DFT results

According to r2SCAN+rVV10, KSrP (Pnma) has an abs(C_Q) for Sr of 19.3 MHz, a highest nuclear quadrupole resonance frequency of strontium of 3.16 MHz, a main component V_zz of the EFG tensor at P of 1.10 ×10²¹ V/m² and a quadrupole asymmetry parameter for phosphorus of 0.77.
At the r2SCAN+rVV10 level, Cu2MnAlTe4 (I-42m) shows an abs(C_Q) for Mn of 5.29 MHz, a highest nuclear quadrupole resonance frequency of manganese of 1.59 MHz, a main component V_zz of the EFG tensor at Al of -0.15 ×10²¹ V/m², a quadrupole asymmetry parameter for aluminum of 0.00, an abs(C_Q) for Al of 0.544 MHz and a highest nuclear quadrupole resonance frequency of aluminum of 0.163 MHz.
At the DFT-r2SCAN level, HfGa₄Al (P2₁/m, monoclinic) shows an abs(C_Q) for Al of 9.97 MHz and a highest nuclear quadrupole resonance frequency of aluminum of 2.65 MHz.
At the DFT-r2SCAN level, LaTaO₄ (Pbca, orthorhombic) shows an abs(C_Q) for Ta of 1185 MHz and a highest nuclear quadrupole resonance frequency of tantalum of 253 MHz.
According to r2SCAN+rVV10, Cs₂TiSeS₂ (Cmcm, orthorhombic) has an abs(C_Q) for S of 3.10 MHz and a highest nuclear quadrupole resonance frequency of sulfur of 1.75 MHz.
According to DFT-r2SCAN, Nb₂Pd₂Pt (Immm, orthorhombic) has an abs(C_Q) for Pd of 61.0 MHz and a highest nuclear quadrupole resonance frequency of palladium of 17.7 MHz.
According to DFT-r2SCAN, TaMoMn₄ (F-43m, cubic) has an abs(C_Q) for Mo of 1.79 MHz, a highest nuclear quadrupole resonance frequency of molybdenum of 0.537 MHz, a main component V_zz of the EFG tensor at Mn of 1.23 ×10²¹ V/m², a quadrupole asymmetry parameter for manganese of 0.38, an abs(C_Q) for Mn of 9.80 MHz and a highest nuclear quadrupole resonance frequency of manganese of 2.86 MHz.
According to r2SCAN+U, CuSbTeO₆ (P-31c, trigonal) has an abs(C_Q) for Sb of 91.2 MHz, a highest nuclear quadrupole resonance frequency of antimony of 27.4 MHz, a main component V_zz of the EFG tensor at Te of 5.50 ×10²¹ V/m², a quadrupole asymmetry parameter for tellurium of 0.00, a main component V_zz of the EFG tensor at O of -11.8 ×10²¹ V/m² and a quadrupole asymmetry parameter for oxygen of 0.75.
According to DFT-r2SCAN, LaMo2Ge2C (P4/mmm) has an abs(C_Q) for Mo of 8.37 MHz, a highest nuclear quadrupole resonance frequency of molybdenum of 2.34 MHz, a main component V_zz of the EFG tensor at Ge of 5.98 ×10²¹ V/m², a quadrupole asymmetry parameter for germanium of 0.00, an abs(C_Q) for Ge of 28.4 MHz and a highest nuclear quadrupole resonance frequency of germanium of 4.73 MHz.
At the DFT-r2SCAN level, VCrAl (P3m1, trigonal) shows an abs(C_Q) for Cr of 2.13 MHz, a highest nuclear quadrupole resonance frequency of chromium of 1.06 MHz, a main component V_zz of the EFG tensor at Al of 1.16 ×10²¹ V/m², a quadrupole asymmetry parameter for aluminum of 0.00, an abs(C_Q) for Al of 4.11 MHz and a highest nuclear quadrupole resonance frequency of aluminum of 1.23 MHz.
According to DFT-r2SCAN, CaInF₅ (C2/c, monoclinic) has an abs(C_Q) for In of 198 MHz and a highest nuclear quadrupole resonance frequency of indium of 32.1 MHz.
At the DFT-r2SCAN level, SrZn₂AlSn (I4mm, tetragonal) shows an abs(C_Q) for Zn of 9.83 MHz, a highest nuclear quadrupole resonance frequency of zinc of 2.88 MHz, a main component V_zz of the EFG tensor at Al of 0.43 ×10²¹ V/m², a quadrupole asymmetry parameter for aluminum of 0.00, an abs(C_Q) for Al of 1.51 MHz and a highest nuclear quadrupole resonance frequency of aluminum of 0.452 MHz.
According to r2SCAN+U, RbV(SO₄)₂ (P-3, trigonal) has an abs(C_Q) for V of 9.36 MHz, a highest nuclear quadrupole resonance frequency of vanadium of 2.01 MHz, a main component V_zz of the EFG tensor at S of -3.03 ×10²¹ V/m², a quadrupole asymmetry parameter for sulfur of 0.00, an abs(C_Q) for S of 5.08 MHz and a highest nuclear quadrupole resonance frequency of sulfur of 2.54 MHz.
According to DFT-r2SCAN, La₂Co₃CuGe₄ (P-4m2, tetragonal) has an abs(C_Q) for Cu of 3.14 MHz and a highest nuclear quadrupole resonance frequency of copper of 1.57 MHz.
According to DFT-r2SCAN, Li₂IrPdN (P4/mmm, tetragonal) has an abs(C_Q) for N of 2.09 MHz and a highest nuclear quadrupole resonance frequency of nitrogen of 1.56 MHz.
At the DFT-r2SCAN level, Rb₂NaHgF₆ (I4/mmm, tetragonal) shows an abs(C_Q) for Na of 2.68 MHz and a highest nuclear quadrupole resonance frequency of sodium of 1.34 MHz.
At the DFT-r2SCAN level, V₃MnGa (C2/m, monoclinic) shows an abs(C_Q) for Ga of 18.3 MHz and a highest nuclear quadrupole resonance frequency of gallium of 9.59 MHz.
At the DFT-r2SCAN level, Ba2LaTeO6 (C2/m) shows an abs(C_Q) for La of 18.1 MHz, a highest nuclear quadrupole resonance frequency of lanthanum of 3.69 MHz, a main component V_zz of the EFG tensor at Te of -0.48 ×10²¹ V/m² and a quadrupole asymmetry parameter for tellurium of 0.17.
At the DFT-r2SCAN level, Mn₄NiIrAl₂ (P-4m2, tetragonal) shows an abs(C_Q) for Al of 3.07 MHz and a highest nuclear quadrupole resonance frequency of aluminum of 0.863 MHz.
According to r2SCAN+U+rVV10, TiVBr6 (P-31m) has an abs(C_Q) for V of 1.16 MHz, a highest nuclear quadrupole resonance frequency of vanadium of 0.248 MHz, a main component V_zz of the EFG tensor at Br of -20.3 ×10²¹ V/m², a quadrupole asymmetry parameter for bromine of 0.57, an abs(C_Q) for Br of 151 MHz and a highest nuclear quadrupole resonance frequency of bromine of 79.6 MHz.
At the r2SCAN+rVV10 level, Y₃BiSb₂ (P-3m1, trigonal) shows an abs(C_Q) for Sb of 3.43 MHz and a highest nuclear quadrupole resonance frequency of antimony of 1.03 MHz.
According to r2SCAN+rVV10, CsHgScTe3 (Cmcm) has an abs(C_Q) for Sc of 12.7 MHz and a highest nuclear quadrupole resonance frequency of scandium of 2.72 MHz.
According to r2SCAN+U, CoSO4·H2O (C2/c) has an abs(C_Q) for H of 0.223 MHz, a highest nuclear quadrupole resonance frequency of hydrogen of 0.171 MHz, a main component V_zz of the EFG tensor at S of -1.25 ×10²¹ V/m², a quadrupole asymmetry parameter for sulfur of 0.98, an abs(C_Q) for S of 2.10 MHz and a highest nuclear quadrupole resonance frequency of sulfur of 1.21 MHz.
At the r2SCAN+rVV10 level, NbSe₂S (P2₁/m, monoclinic) shows an abs(C_Q) for S of 4.22 MHz and a highest nuclear quadrupole resonance frequency of sulfur of 2.20 MHz.